At the WC level, cubic Mn4 Mo1 V1 in No. 216 shows a density of states within about 0.4 eV of the Fermi energy of 1.430 states/eV per atom.
According to LDA, orthorhombic Ge1 Ir1 Ta1 in No. 62 has a density of states within about 0.4 eV of the Fermi energy of 0.383 states/eV per atom.
At the r²SCAN level, tetragonal In1 Mg1 Zr2 in No. 123 shows a density of states within about 0.4 eV of the Fermi energy of 0.779 states/eV per atom.
According to vdW-DF3-opt1, B2 TiRu in No. 221 has a density of states within about 0.4 eV of the Fermi energy of 0.309 states/eV per atom.
According to HSE06, monoclinic Nb2 Pd1 Se1 Te5 in No. 8 has a density of states within about 0.4 eV of the Fermi energy of 0.196 states/eV per atom.
According to SG4, Zr_Ti in B19 TiPd in No. 51 (substitution level 1/16) has a density of states within about 0.4 eV of the Fermi energy of 1.170 states/eV per atom.
At the r2SCAN+D3(BJ) level, Ge_Sb in tetragonal Cu2 Sb1 Ti1 in No. 123 (substitution level 1/8) shows a density of states within about 0.4 eV of the Fermi energy of 0.443 states/eV per atom.
At the WC level, In_Al (site 2 of 2) in rhombohedral Al2 Ir1 La1 in No. 160 (substitution level 1/16) shows a density of states within about 0.4 eV of the Fermi energy of 0.699 states/eV per atom.
According to LDA, monoclinic ordered VSnS₀.₅Se₃.₅ in No. 8 has a density of states within about 0.4 eV of the Fermi energy of 0.660 states/eV per atom, a DOS spin polarization near EF of 35.02 % and a maximum atom-resolved spin moment of 0.772 μB.
At the r2SCAN+D3(BJ)-ATM+SOC level, ZrPtSi2 in Cmcm shows a density of states within about 0.4 eV of the Fermi energy of 0.235 states/eV per atom.
According to PBEsol, La_Ta in trigonal Si2 Ta1 in No. 153 (substitution level 1/9) has a density of states within about 0.4 eV of the Fermi energy of 0.296 states/eV per atom.
According to PBEsol, trigonal Al2 Fe3 Si1 in No. 164 has a density of states within about 0.4 eV of the Fermi energy of 0.921 states/eV per atom, a DOS spin polarization near EF of -28.58 % and a maximum atom-resolved spin moment of 0.360 μB.
According to PBEsol, Sb_As (next to 1 As and 3 Re) in cubic As7 Re3 in No. 229 (substitution level 1/28) has a density of states within about 0.4 eV of the Fermi energy of 0.469 states/eV per atom.
According to PBEsol, hexagonal Ba1 O3 Ru1 in No. 186 has a density of states within about 0.4 eV of the Fermi energy of 0.575 states/eV per atom.
According to LDA, Al_Ti (q = 0) (site 2 of 3) in tetragonal Al5 Co1 Ta1 Ti3 in No. 99 (supercell size: 40 atoms) has a density of states within about 0.4 eV of the Fermi energy of 0.693 states/eV per atom.
At the HSE06 level, Al_Ge in tetragonal Ge2 Nb2 Ta1 in No. 127 (substitution level 1/12) shows a density of states within about 0.4 eV of the Fermi energy of 0.405 states/eV per atom.
According to PBEsol, Ag2GeSSe2 in Cmc21 has a density of states within about 0.4 eV of the Fermi energy of 0.111 states/eV per atom.
At the SOGGA level, hexagonal C1 Ga2 Mo2 in No. 194 shows a density of states within about 0.4 eV of the Fermi energy of 0.432 states/eV per atom.
At the r²SCAN level, Re substituting for Fe (6-fold site) in magnetite (Fe3O4) in Fd-3m (8.33% Re) (remark: doubtful) shows a density of states within about 0.4 eV of the Fermi energy of 0.485 states/eV per atom, a DOS spin polarization near EF of -99.98 %, a net spin magnetisation per cell of 47 μB and a maximum atom-resolved spin moment of 3.902 μB.
At the r2SCAN+rVV10 level, Fe_Cu (q = 0) in monoclinic Cu2 Fe1 Sc8 in No. 12 (supercell size: 33 atoms) shows a density of states within about 0.4 eV of the Fermi energy of 0.781 states/eV per atom.
According to v2-sregTM, orthorhombic Co5 Mn3 in No. 25 (remark: doubtful) has a density of states within about 0.4 eV of the Fermi energy of 1.141 states/eV per atom, a DOS spin polarization near EF of -12.81 % and a maximum atom-resolved spin moment of 1.592 μB.
According to AM05, a neutral B vacancy (site 1 of 3) in Ti3WMo2B4 in Amm2 (30-atom cell) has a density of states within about 0.4 eV of the Fermi energy of 0.454 states/eV per atom.
According to PBEsol, cubic Co1 Mg1 Rh1 Si1 in No. 216 has a density of states within about 0.4 eV of the Fermi energy of 0.453 states/eV per atom.
At the LDA level, Sc2TeS in R3m (remark: doubtful: the average over energy may be far from the value at the Fermi level itself, and can even change the other way) shows a density of states within about 0.4 eV of the Fermi energy of 0.401 states/eV per atom.